DFT results

At the PBE level, zirconium germanate in I4̄m2 (+4.5% biaxial strain in (110), no Poisson relaxation) shows a strain energy E_s of 52.22 meV atom⁻¹ and a mean biaxial stress (tension positive) of 13.04 GPa.

At the PBEsol level, SnGeSi₂O₈ in C2 (biaxial ε_∥ = -3%, (001) plane) (remark: doubtful: it includes the strain energy of another functional's geometry) shows a strain energy E_s of -0.472 meV atom⁻¹.

At the PET-OMAD-S (machine-learned potential) level, antifluorite potassium monoxide (ε_[111] = -0.8%, uniaxial) shows a strain energy E_s of 0.096 meV atom⁻¹ and an axial stress under uniaxial loading (tensile positive) of -0.182 GPa.

At the PBEsol level, VInCd₂O₆ in C2/m (under uniaxial strain of +2% in the [001] direction, other dimensions fixed) shows a strain energy E_s of 4.500 meV atom⁻¹ and an axial stress under uniaxial loading (tensile positive) of 6.397 GPa.

According to PET-OMAD-S (machine-learned potential), AgScS₂ in R3m (shear strain of +4.5% between the [0001] and [112̄0] directions) has a strain energy E_s of 1.908 meV atom⁻¹ and a shear stress τ of 0.636 GPa.

At the PBE level, In4Ga3PAs6 in R3m (-0.5% uniaxial strain along [0001]) shows a strain energy E_s of 0.218 meV atom⁻¹ and an axial stress under uniaxial loading (tensile positive) of -0.474 GPa.

According to LDA, Nb₂Cs₂I₃Br₃ in Amm2 (+1% biaxial strain in (001), no Poisson relaxation) has a strain energy E_s of 1.090 meV atom⁻¹ and a mean biaxial stress (tension positive) of 0.525 GPa.

At the MACE-MPA-0 (machine-learned potential) level, Ga3Al2Sb5 in R3m (-1.5% uniaxial strain along [11-20]) shows a strain energy E_s of 1.486 meV atom⁻¹ and an axial stress under uniaxial loading (tensile positive) of -1.064 GPa.

According to CHGNet 0.3.0 (machine-learned potential), calcite-type ScBO3 in R-3c (-1% biaxial strain in the (11-20) plane) has a strain energy E_s of 1.529 meV atom⁻¹ and a mean biaxial stress (tension positive) of -2.390 GPa.

According to Buckingham (force field), titania in P3₁21 (ε_[11̄00] = +1.6%, uniaxial) (remark: doubtful) has a strain energy E_s of 0.507 meV atom⁻¹ and an axial stress under uniaxial loading (tensile positive) of 0.486 GPa.

According to SevenNet-l3i5 (machine-learned potential), Sn₄Cu₉Ag₃ in Pm (ε_[001] = +4.5%, uniaxial) has a strain energy E_s of 4.056 meV atom⁻¹ and an axial stress under uniaxial loading (tensile positive) of 1.801 GPa.

According to PET-OMat-S (machine-learned potential), Ca₄GeN₄ in P2₁/c (biaxial ε_∥ = +3%, (010) plane) has a strain energy E_s of 14.81 meV atom⁻¹ and a mean biaxial stress (tension positive) of 4.728 GPa.